Formula & Space group & System & Functional & Remark & Result \\
\hline
Ru(0001) (clean surface) & - & C atom (bonded to 3 H and C) of intact adsorbed EtOH, adsorption density 0.99 nm⁻² & r2SCAN on r2SCAN+rVV10 geometries & - & Bader atomic charge q(C) in the electronic ground state 0.07 e; QTAIM charge of C in the presence of the core hole, including the hole's charge -1.11 e; gain in QTAIM electron population of the adsorbate due to the core hole (exaggerates the charge transfer) 0.34 \\
reaction Ti(CH3CH(CH3)O)4(g) + 1/2 [AlCl3]2(g) + 7/2 H2(g) → TiAl(s) + 4 CH3CH(CH3)OH(g) + 3 HCl(g) & - & - & ωB97M(2) with measured sublimation enthalpies and rev-vdW-DF2's formation energy of the solid & the same calculation in ωB97M-V missed its lab check & enthalpy of reaction at 298 K 6.95 eV \\
the transition state for diffusion of N into the stepped Mo(321) surface & - & 1.8 N atoms/nm², between its most stable site up to 2.15 Å deep and that 2.15 to 4.3 Å deep & rev-vdW-DF2 & - & lower frequency of the two N modes orthogonal to the reaction coordinate in a rigid host 630 cm^-1; N local vibrational mode (LVM) frequency, higher of two normal to the migration path, host frozen 664 cm^-1 \\
Al$_{0.75}$Sc$_{0.25}$N (wurtzite), Y content 8.33% of cation sites & - & (0001) film, equibiaxial strain +3%, one SQS realization, cell contents Al$_{32}$Sc$_{12}$Y$_4$N$_{48}$ & GGA-PBEsol & the same calculation in r2SCAN+rVV10 missed its lab check & kt² 37.1 % \\
the gas-phase protolysis TiI4 + N2H4 → Ti(NH2NH)I3 + HI & - & - & ωB97X-D3(BJ) & - & ΔS$_r$(T = 298 K, P = 1 bar) 3.3 J/(mol K); zero-point energy correction to the reaction enthalpy -13.7 kJ mol⁻¹ \\
perovskite SrTiO3 with 1 Ba for Sr in 4 formula units & - & (111) film at -2% biaxial strain, space group Pm, pseudocubic axes a ≤ b ≤ c & PBEsol on r2SCAN+rVV10 geometries & this method missed its lab check; for one orientation of the dopants & high-frequency dielectric constant along a 6.34; electronic dielectric constant ε$_∞$ along b 6.35; clamped-ion dielectric constant in the c direction 6.35 \\
wurtzite GaN with Be on 12.5% of the cation sites and Ti on 12.5% of the cation sites & - & stress-free, one quasi-random Ga36Be6Ti6N48 cell & r2SCAN+rVV10 & - & mean Bader net atomic charge on gallium 1.66 e; mean Bader net atomic charge on titanium 2.04 e; mean Bader net atomic charge on beryllium 1.73 e; mean Bader net atomic charge on nitrogen -1.71 e \\
third transition state in the aqueous cleavage of the Si-Si bond of Si(SiH3)2(OH)-SiH3 (a cluster model of silicon) by F⁻ with NH4⁺ & - & 3 further explicit waters, etchant at 1 mol/L, its parts already together, associative path; at this point: H transfer & ωB97M-V/SMD//B3LYP-D4 & - & central Si atomic charge (IAO) 1.08 e; leaving Si atom charge (IAO) -0.06 e \\
amorphous oxide of Ga and Zn in the atomic ratio 2:1 & - & Ga atom (bonded to 4 O at 1.81 to 1.90 Å) (the higher in coupling of 2 such), pristine, quenched model 1 & LAK on r2SCAN geometries & such values missed their lab check; a learned potential made the glass & ⁷¹Ga quadrupolar coupling constant C_Q 17.7 MHz \\
hexagonal Si$_3$N$_4$ & P6$_3$/m & β-Si$_3$N$_4$-type phase, (0001)[$\bar{1}$2$\bar{1}$0] slip system, shear with all other strains free to relax & r2SCAN meta-GGA & - & true shear stress at a shear strain of 21% 22.2 GPa; true shear stress at a shear strain of 24.5% 26.0 GPa; true shear stress at a shear strain of 28% 30.1 GPa; true shear stress at a shear strain of 28.9% 30.7 GPa \\
an adlayer of atomic Cl on Ru/Si-terminated CsCl-type RuSi(110) & - & 0.97 nm² cell & rev-vdW-DF2 & - & work function Φ at 12.3 nm⁻² 5.96 eV; mean atoms-in-molecules (Bader) net charge per adsorbate at 12.3 per square nanometre -0.52 e \\
cubic W & Im$\bar{3}$m & hop of a single Ta impurity into an adjacent W vacancy, jump vector (0.5, 0.5, 0.5) in fractional coordinates, jump length 2.74 Å & r2SCAN + a wind-force scattering model & this method missed its lab check; its sign is often wrong in transition metals & electron-wind parameter K = ρZ_wind for I ∥ jump vector, counted negative when the wind drives the atom along the electron flow 45 μΩ cm \\
a free-standing (11-20) film of 4 cation layers cut from α (corundum, R-3c) Ga2O3 & - & indexed on a 5.0 × 5.0 × 13.4 Å cell, bare & r2SCAN+rVV10 & not checked against measurements; it may have no barrier to the lower form; only metastable; the k-mesh can miss a band edge & ionization energy of the surface with the higher vacuum level 7.44 eV; ionization energy (IE) on the side with the lower vacuum energy 7.15 eV; depth of the conduction band minimum below the higher of the two surface vacuum levels 5.31 eV; χ (surface with lower E$_{vac}$) 5.02 eV; theoretical band gap E$_g$ (counting any surface states) 2.13 eV \\
scandium-doped AlN, rocksalt phase, doping level 58.3% of cation sites & - & zero pressure, one Sc$_{28}$Al$_{20}$N$_{48}$ SQS & r2SCAN+rVV10 & - & mean Bader net atomic charge on aluminum 2.51 e; mean Bader net atomic charge on scandium 1.89 e; mean Bader net atomic charge on nitrogen -2.15 e \\
hexagonal AlN & P6$_3$mc & γ-line for a rigid shift of 1/3[2$\bar{1}$$\bar{1}$0] on the (0001) plane, shuffle-type slip plane & LDA on r2SCAN geometries & not checked against measurements & unstable stacking-fault energy, relaxed only along the normal 2684 mJ/m² \\
cyclo[CH(SiI$_2$)CHCHCHCH]* + * → cyclo[CH(SiI)CHCHCHCH]* + I* on CoSi(100) (Co/Si-terminated) & - & - & optB88-vdW//rev-vdW-DF2 & not checked against measurements; a bond is so stretched that an adsorbate may be little more than its pieces & ΔE$_r$ (each adsorbed species calculated separately) -0.04 eV \\